Calculated properties

Formula & Theory & Principal component of the electric field gradient at the gadolinium site [×10²¹ V/m²] & EFG asymmetry parameter η at the Gd site & Absolute value of eQV_zz/h at the gadolinium nucleus [MHz] & Maximum gadolinium nuclear quadrupole resonance (NQR) frequency [MHz] & Principal component of the electric field gradient at the titanium site [×10²¹ V/m²] & EFG asymmetry parameter η at the Ti site \\
\hline
CeScSi-type GdTiGe & DFT-r2SCAN & -1.85 & 0.00 & 56.9 & 28.5 & 0.67 & 0.27 \\